First-principles data

Calculations on H_i near Al2O3/In-terminated InAs(001) (0.1 Å into the amorphous Al2O3 from interface 2, the lower cation-terminated (001) face of InAs against Al2O3, bonded to 1 O at charge +1, bonded to 1 O at charge -1) with hybrid DFT (HSE06) (remark: one site in one model; one charge is only metastable; includes a wider rearrangement of the stack; the H stays a proton, with its electrons on the stack's own atoms; a charge may be bound only by the small cell; an unsure charge correction; this method missed its lab check; includes rebonding) yield a defect level above the InAs VBM for a change of charge from 0 to +1 with atoms frozen in the initial-state geometry of 0.32 eV, a reorganisation energy released in charge state +1 after vertical charge transition from 0 of 0.47 eV and a mass-weighted displacement ΔQ between charge states +1 and 0 of 5.6 amu^½ Å.